Calculated properties

When BiNa2SbS4 in Ccc2, No. 37 is calculated with r²SCAN, the m*e along the lightest axis is 0.34 m_0, the electron effective mass in the heaviest direction is 2.80 m_0, the electron DOS mass is 0.82 m_0, the energy of the next band above the CBM at the same k-point, relative to the CBM is 0.29 eV, the closest approach in energy of the next band to the lowest conduction band in the vicinity of the CBM is 0.11 eV and the hole effective mass in the lightest direction is 0.36 m_0.